DFT-HSE06 gives a vacancy of O next to a vacancy of O in Si2N2O (Cmc21) (remark: v_O–v_O(+4) may not be converged) a (+4/+2) CTL above the VBM of 0.40 eV and a (+4/+2) CTL below the CBM of 6.21 eV.

r2SCAN with HSE06 band edges gives a selenium vacancy defect in orthorhombic Cu₂SiSeS₂ (Imm2) (remark: further charges may be stable) a (−1/−2) CTL above the VBM of 0.32 eV and a (−1/−2) CTL below the CBM of 0.95 eV.

DFT-HSE06 gives a lithium atom occupying a calcium lattice site in monoclinic CaAl₂SiO₆ (Cc) (remark: further charges may be stable) a (+1/0) CTL above the VBM of 0.75 eV, a (+1/0) CTL below the CBM of 5.89 eV, a (0/−1) CTL above the VBM of 1.20 eV and a (0/−1) CTL below the CBM of 5.44 eV.

r2SCAN+rVV10 with HSE06 band edges predicts that a magnesium atom occupying an aluminum lattice site in rhombohedral CdAlSbTe (R3m) has a (0/−1) CTL above the VBM of 0.05 eV and a (0/−1) CTL below the CBM of 1.73 eV.